DFT results

Compound & Symmetry & Method & Cell volume per atom [Å3/atom] \\
\hline
Ir₃GaAl₂ & P4/mmm & DFT (r2SCAN) & 13.6 \\
CsAg3VS4 & P-43m & r²SCAN+rVV10 & 27.2 \\
Mg₂CoO₄ & Fd3̄m & r²SCAN+U & 10.3 \\
ZrPt₆Zn & P4/mmm & DFT (r2SCAN) & 15.5 \\
Sc4CoTe & P21/m & DFT (r2SCAN) & 21.3 \\
CsNaLiBr₃ & Cmcm & r²SCAN+rVV10 & 30.6 \\
MgZr2Zn & P4mm & DFT (r2SCAN) & 20.5 \\
Mg₄In₃Bi₄ & Immm & r²SCAN+rVV10 & 27.9 \\
Sc₂MgIn₂ & P4/mbm & DFT (r2SCAN) & 23.5 \\
Lu2Fe2O7 & Fd-3m & r²SCAN+U & 11.1 \\
KAg₂ReBr₈ & P1̄ & r²SCAN+rVV10 & 28.5 \\
RbCuCoBr₅ & C2/c & r²SCAN+U+rVV10 & 29.7 \\
C₁₄H₁₆N₂S₄ & C2/c & r²SCAN+rVV10 & 10.2 \\
ordered Hf₁.₅Zr₁.₅Al & R32 & DFT (r2SCAN) & 20.9 \\
Al₅As₃Se₃ & Pmm2 & DFT (r2SCAN) & 24.1 \\
MnGa₂O₄ & Imma & r²SCAN+U & 10.7 \\